DFT results

Within PBEsol, PbMg3Zn2Se6 (Cm, no. 8) is found to have an energy of formation of -0.85 eV per atom.

AuScTe2 (I-42d, no. 122) was studied in rSCAN (remark: doubtful: it includes the strain energy of another functional's geometry), where its energy of formation equals -0.72 eV per atom.